First-principles data

Within r2SCAN with a full core hole, an O atom (neighbours Ga at 1.83 Å (which has 4 O), Zn at 1.98 Å (4 O), Zn at 2.10 Å (4 O), In at 2.23 Å (6 O)) in InGaZnO4 with an amorphous structure (defect-free, quenched sample 8, 1 eV broadening, energy scale calibrated to ZnO's measured peak) (remark: not checked against measurements; a learned potential made the glass) is found to have a peak cross-section of the O K-edge absorption (1st of 3 peaks) of 0.92 Mb, a peak cross-section of the O K-edge absorption (2nd of 3 peaks) of 1.11 Mb and a peak cross-section of the O K-edge absorption (3rd of 3 peaks) of 0.43 Mb.